First-principles data

r2SCAN+rVV10 run on free-standing ZrO2 slab (parent phase: cubic Fm-3m, orientation: (110), cation layers: 8), with 3 H2O taken up on each face per 36 Å² cell (remark: not checked against measurements; the film left that phase as it relaxed, and what it became depends on the search; some molecules are loosely bound and turn easily; sensitive to the arrangement of H) finished: mean QTAIM charge of the cations in cation plane 1 from the surface with the higher vacuum level = 2.69 e, mean QTAIM charge of the cations in cation plane 2 from the surface with the higher vacuum level = 2.68 e, mean QTAIM charge of the cations in cation plane 3 from the surface with the higher vacuum level = 2.68 e, mean QTAIM charge of the cations in cation plane 4 from the surface with the higher vacuum level = 2.68 e, mean QTAIM charge of the cations in cation plane 5 from the surface with the higher vacuum level = 2.68 e, mean QTAIM charge of the cations in cation plane 6 from the surface with the higher vacuum level = 2.68 e